First-principles data

Crystal  Theory  Remark  Activation energy for diffusion (including any defect formation energy) [eV]
palladium diffusion in the Cu lattice  RPBE  the same calculation in r2SCAN missed its lab check  1.82